First-principles data

| compound | method | remark | harmonic heat capacity (100 K) [J/(g K)] | harmonic heat capacity (150 K) [J/(g K)] | harmonic heat capacity (200 K) [J/(g K)] | harmonic heat capacity (250 K) [J/(g K)] | harmonic heat capacity (300 K) [J/(g K)] | harmonic heat capacity (400 K) [J/(g K)] |
|---|---|---|---|---|---|---|---|---|
| a-Zr0.68Nb0.22B0.1 | r2SCAN meta-GGA | a learned potential made the glass | 0.198 | 0.239 | 0.260 | 0.272 | 0.279 | 0.287 |